Simulation summary

Calculations on the reaction Al(C2H5)(EtCp)* → Al(C2H5)* + (EtCp)* on Al/Ni-terminated NiAl(110) with rev-vdW-DF2 (remark: this method puts whole depositions too far uphill) yield a reaction energy (each species adsorbed separately) of -0.04 eV.

Calculations on the Cl-transfer step from adsorbed CH3Cl to the Rh(211) surface, CH3Cl* → CH3* + Cl* with RPBE//rev-vdW-DF2 (remark: not checked against measurements) yield a reaction energy (each species adsorbed separately) of -1.51 eV.

Calculations on SiH2Br* dissociation to SiH2* and Br* on Mo/Si-terminated t-MoSi2(110) with RPBE//rev-vdW-DF2 (remark: not checked against measurements) yield a reaction energy (each species adsorbed separately) of -0.47 eV.

With optB88-vdW//rev-vdW-DF2, we obtain for SiCl2OH_ads → SiClOH_ads + Cl_ads on silicon-terminated Mo3Si(110) (remark: not checked against measurements) a reaction energy (each species adsorbed separately) of 0.21 eV.

With optB88-vdW//rev-vdW-DF2, we obtain for the reaction CH3F* → CH3* + F* on Si-terminated IrSi(011) (axes b < a < c) (remark: not checked against measurements) a reaction energy (each species adsorbed separately) of -2.65 eV.

With r2SCAN+rVV10, we obtain for the reaction C2H4(g) → C2H4* (addition to dangling bonds; one C atom bonds to each site) at two neighbouring top atoms (bare C and bare C) on diamond (111) (H-terminated apart from the reacting site) (0.88 nm² cell) (remark: not checked against measurements; a structure isn't fully relaxed; its electronic state is in doubt) a reaction energy (from the separated reactants to the product) of -3.96 eV.

With HSE06-D3(BJ)//r2SCAN+rVV10 with a CCSD(T) cluster correction, we obtain for the etch step (*O)3Si(CH3) + HF(g) + H2O(g) → (*O)2SiF(CH3) + *OH + H2O(g) (HF breaking the Si-O back bond, with H2O as the proton's relay) on a-SiO2 with a surface Si-CH3 concentration of 4.1 × 10¹⁴ cm⁻² (at the Si that starts bonded to O at 1.61, O at 1.64, O at 1.66 and C at 1.84 Å, whose 1.66 Å bond breaks, 1.45 nm² cell) (remark: not checked against measurements; may include the release of crowding strain; one patch of a glass that a learned potential made; one site of one small amorphous model) a reaction energy (from the separated reactants to the separated products) of -1.54 eV and a reaction energy (from the separated reactants to the adsorbed products, before desorption) of -2.15 eV.

Calculations on the elementary step C2H4* + O* → CH2CH* + OH* on Mo(111) with rev-vdW-DF2 (remark: not checked against measurements) yield a reaction energy (each species adsorbed separately) of 0.54 eV.

Calculations on the elementary step CCHO* + O* → CCO* + OH* on Ru(10-15) with rev-vdW-DF2 (remark: not checked against measurements) yield a reaction energy (each species adsorbed separately) of 0.49 eV.

With r2SCAN+rVV10//rev-vdW-DF2, we obtain for cyclo[CCCHCHCHCH](ads) + O(ads) → cyclo[CCCCHCHCH](ads) + OH(ads) on Ir(111) (remark: not checked against measurements) a reaction energy (each species adsorbed separately) of 0.89 eV.

With r2SCAN+rVV10//rev-vdW-DF2, we obtain for the reaction Al(C2H5)* → Al* + C2H5* on Al-terminated Al3Ta(110) (remark: this method puts whole depositions too far uphill) a reaction energy (each species adsorbed separately) of 0.03 eV.

With RPBE//rev-vdW-DF2, we obtain for RuO(OH)(a) → RuO(a) + OH(a) on the (110) face of CsCl-prototype RuSi terminated by both Ru and Si (remark: this method puts whole depositions too far uphill) a reaction energy (each species adsorbed separately) of -0.04 eV.

Calculations on H atom transfer from adsorbed CH3OH to the Al-terminated θ-CuAl2(001) surface, leaving CH2OH* with rev-vdW-DF2 (remark: not checked against measurements) yield a reaction energy (each species adsorbed separately) of 0.31 eV.

With HSE06-D3(BJ)//r2SCAN+rVV10 with a ωB97M-V cluster correction, we obtain for the reaction H(g) + H* → H2(g) (abstraction by a radical) at a surface Ge atom on Ge(110) surface with H termination (1.36 nm² cell) (remark: not checked against measurements) a reaction energy (from the separated reactants to the separated products) of -1.44 eV, a reaction energy (from the separated reactants to the adsorbed products, before desorption) of -1.48 eV and a desorption energy of the gaseous product of 0.04 eV.

With rev-vdW-DF2, we obtain for N(CH3)2 transfer from adsorbed Al(N(CH3)2)2Cl to the Al-terminated RuAl(100) surface to leave adsorbed Al(N(CH3)2)Cl (remark: this method puts whole depositions too far uphill) a reaction energy (each species adsorbed separately) of 0.88 eV.

With rev-vdW-DF2//r2SCAN+rVV10, we obtain for the reaction [C2H5S]* + HfCl4 → Cl* + [C2H5S]HfCl3 at a full inhibitor layer of ethanethiol (bound by EtSH → C2H5S* + ½ H2; 6.1 per nm²) on bare W(110) slab (1.48 nm² cell) (remark: not checked against measurements; the separated products may be too high) a reaction energy (from the separated reactants to the separated products) of 1.53 eV.

Calculations on the decomposition of adsorbed HCN to adsorbed CN and adsorbed H on silicon-terminated TiSi(210) (indexed with b < c < a) with rev-vdW-DF2 (remark: not checked against measurements) yield a reaction energy (each species adsorbed separately) of 0.28 eV.

Calculations on N(CH3)2* dissociation to CH3NCH2* and H* on the Mo/N termination of β-Mo2N(001) with optB88-vdW//rev-vdW-DF2 (remark: not checked against measurements) yield a reaction energy (each species adsorbed separately) of -0.51 eV.

Calculations on the reaction Si-O + HF → Si-F + H-O of one molecule with one Si-O bond in a-SiO2 with OH:Si = 1:6 (Si36O75H6 cell) (at one 1.62 Å bond picked as typical, with the attacked Si bonded to 4 O, and the leaving O to 2 Si at an angle of 131° to the bond) with r2SCAN+rVV10 (remark: this method missed its lab check on reaction energies; the glass is a bond-switching model; the attacked bond doesn't fully break) yield a reaction energy (from the free gas and the empty glass, negative if favourable) of 0.13 eV.

Calculations on the reaction O-H* + HfCl4 → O-HfCl3* + HCl (first ligand exchange) on (0001)-oriented α-Al2O3 with a hydroxylated surface, 15.3 bridge-bonded OH per nm² (1.37 nm² cell) with rev-vdW-DF2//r2SCAN+rVV10 (remark: not checked against measurements; other bonds change too) yield a reaction energy (from the separated reactants to the separated products) of -1.54 eV, a reaction energy (from the separated reactants to the adsorbed products, before desorption) of -2.23 eV and a desorption energy of the gaseous product of 0.68 eV.

With rev-vdW-DF2, we obtain for the reaction C2H2* → 2 CH* on Ni/Si-terminated NiSi(010) (axes b < a < c) (remark: not checked against measurements) a reaction energy (each species adsorbed separately) of 0.01 eV.

With optB88-vdW//rev-vdW-DF2, we obtain for the reaction Ni(CH3CH(CH3)NC(CH3)NC(CH3)CH3)(iPr-amd)* → Ni(iPr-amd)* + CH3CH(CH3)NC(CH3)NC(CH3)CH3* on Ni-terminated δ-Ni2Si(100) (axes b < a < c) (iPr-amd: N,N'-diisopropylacetamidinate) (remark: this method puts whole depositions too far uphill) a reaction energy (each species adsorbed separately) of -0.82 eV.

With RPBE//rev-vdW-DF2, we obtain for the step Ti(CH3CH(CH3)O)* → Ti* + CH3CH(CH3)O* on the N/Ti-terminated TiN(100) surface (remark: this method puts whole depositions too far uphill) a reaction energy (each species adsorbed separately) of 1.15 eV.

Calculations on the reaction Ru(dmbd)(CO)3 → Ru(dmbd)(CO)2* + CO (Ru(dmbd)(CO)3 = tricarbonyl(2,3-dimethylbutadiene)ruthenium) on amorphous Si3N4 with 4.3 NH2 and 4.3 NH per nm² (1.16 nm² cell) with ωB97M-V//r2SCAN+rVV10 (remark: not checked against measurements; its edge-sharing tetrahedra may be unusually reactive; one patch of a glass that a learned potential made; the slab has a lower form) yield a reaction energy (from the separated reactants to the adsorbed products) of -0.23 eV, a reaction energy (from the separated reactants to the separated products) of -0.07 eV and a desorption energy of the gaseous product of 0.16 eV.

With optB88-vdW//rev-vdW-DF2, we obtain for CH3(ads) → CH2(ads) + H(ads) on ε-TaN(10-11) (N termination) (remark: not checked against measurements) a reaction energy (each species adsorbed separately) of -0.59 eV.

Calculations on the reaction GeH4(g) → GeH3* + H* (dissociative adsorption; GeH3 goes to the Ge atom and H to the Si atom) at neighbouring atoms of two dimers in one row (bare Si and bare Ge) on 2×1-reconstructed clean Si(001) (2.36 nm² cell) with RPBE//r2SCAN+rVV10 (remark: not checked against measurements; a state with two lone dangling bonds may have a lower, spin-polarized form) yield a reaction energy (from the separated reactants to the product) of -1.11 eV.

Calculations on the reaction [C4H12NSi]H* + MoCl5 → [C4H12NSi]MoCl4* + HCl at a full inhibitor layer of bis(dimethylamino)dimethylsilane (bound by SiMe2(NMe2)2 + 2 H* → SiC4H13N* + C2H7N; 2.0 per nm²) on amorphous WO3 slab with a surface OH density of 4.1 per nm², modeling the native oxide on tungsten (1.46 nm² cell) with r2SCAN+rVV10 (remark: not checked against measurements; a product has no bond to the surface, and might desorb; one patch of a glass that a learned potential made; other bonds change too; the reference layer relaxed to a lower form) yield a reaction energy (from the separated reactants to the adsorbed products) of -1.18 eV and a reaction energy (from the separated reactants to the separated products) of -0.72 eV.

Calculations on the reaction H(g) + F* → HF(g) (abstraction by a radical) at a surface Si atom on F-covered Si(001)-2×1 (2.36 nm² cell) with ωB97M-V//r2SCAN+rVV10 (remark: not checked against measurements) yield a reaction energy (from the separated reactants to the separated products) of -0.16 eV.

Calculations on the reaction P-O + H2 → P-H + H-O of one molecule with one P-O bond in PSG with a 1:8 P:Si atomic ratio (modeled as Si32P4O74) (at one 1.55 Å bond picked as typical, with the attacked P bonded to 4 O, and the leaving O to 1 P and 1 Si at an angle of 145° to the bond) with r2SCAN on r2SCAN+rVV10 geometries (remark: the same calculation in r2SCAN+rVV10 missed its lab check on reaction energies; the glass is a bond-switching model) yield a reaction energy (from the free gas and the empty glass, negative if favourable) of 0.52 eV.

With HSE06-D3(BJ)//r2SCAN+rVV10, we obtain for the reaction [C2H3O2]* + Hf(OtBu)4 → OtBu* + [C2H3O2]Hf(OtBu)3* (Hf(OtBu)4 = tetrakis(tert-butoxo)hafnium) at a full inhibitor layer of acetic acid (bound by AcOH + OH* → C2H3O2* + H2O; 6.7 per nm²), less one molecule per cell, on a-HfO2 slab with 6.7 surface OH per nm² (1.19 nm² cell) (remark: not checked against measurements; one patch of a glass that a learned potential made; other bonds change too) a reaction energy (from the separated reactants to the adsorbed products) of -0.64 eV.

With optB88-vdW//r2SCAN+rVV10, we obtain for the reaction [C11H19O2]* + HfCp(NMe2)3 → NMe2* + [C11H19O2]Hf(C5H5)(NMe2)2* (HfCp(NMe2)3 = (cyclopentadienyl)tris(dimethylamido)hafnium) at a full inhibitor layer of 2,2,6,6-tetramethyl-3,5-heptanedione (enol) (bound by Hthd → C11H19O2* + ½ H2; 1.3 per nm²) on bare Cu(111) slab (1.48 nm² cell) (remark: not checked against measurements; a product has no bond to the surface, and might desorb) a reaction energy (from the separated reactants to the adsorbed products) of -2.00 eV.

Calculations on the etch step *Sr + *OH + HBr(g) → *Sr-Br + H2O(g) (HBr turning OH into H2O, with its Br going to Sr; once the site has reacted with 1 HBr) on clean SrO-terminated (001) surface of tetragonal SrTiO3 (1.21 nm² cell) with rev-vdW-DF2//r2SCAN+rVV10 (remark: not checked against measurements) yield a reaction energy (from the separated reactants to the separated products) of -0.98 eV.